First-principles data

GaAl$_2$P$_3$ [P3m1], (0001) plane strained biaxially by -3.6% by PBEsol => lowest optical phonon at the zone centre (negative if imaginary) 78.09 cm⁻¹, mean lattice thermal conductivity at 300 K 43.44 W/(m K), lattice thermal conductivity across the c axis at 300 K 48.03 W/(m K), lattice thermal conductivity along the c axis at 300 K 34.25 W/(m K), mean lattice thermal conductivity at 300 K with a single isotope of each element 44.58 W/(m K)